## bare MgO(100) surface, surface Mg atom (bonded to 5 O, and to C of the adsorbate; 0.1 Å above the adsorbate-free surface's top heavy atom) beside intact adsorbed CF2, adsorption density 0.71 nm⁻²
PBEsol ΔSCF on r²SCAN+rVV10 geometries results
remark: its lab check passed, but had no case like this; at best metastable, as a reacted form is lower
Mg 2p3/2 BE shift from the substrate signal: 0.34 eV